Formula  Space group  Method  Remark  Magnetic moment [μB/atom]
SrY7Mo8F48  P-1  r2SCAN+U  the magnetic order is undecided  0.2
1:2 ordered perovskite Ba$_{3}$MgTa$_{2}$O$_{9}$  -  HSE  -  0.0
monoclinic Zn$_{8}$NiTa$_{15}$N$_{32}$  C2, #5  r2SCANh  -  0.0
Hf3C2N  P-3m1  GGA-PBEsol  -  0.0
Mg2CrGa3  Cmcm  r²SCAN  -  0.0
trigonal Li$_{3}$Tm$_{4}$Te$_{8}$  P$\bar{3}$m1, #164  r2SCAN+rVV10  4f moments left out  0.0
monoclinic BiSc$_{3}$S$_{6}$  C2/c, #15  r2SCAN+rVV10  -  0.0
BaEr2Te4  Pnma  r2SCAN+rVV10  4f moments left out  0.0
BaCu2Ga  R-3m  GGA-PBEsol  -  0.0
tetragonal Mn$_{5}$Cd$_{2}$Si  I4/mmm, #139  r²SCAN  the magnetic order is undecided  0.3
monoclinic LiSc$_{2}$O$_{3}$  C2/m, #12  r²SCAN  -  0.0
Sr16Co7MnTe8O48  P-1  r2SCAN+U  the magnetic order is undecided  0.0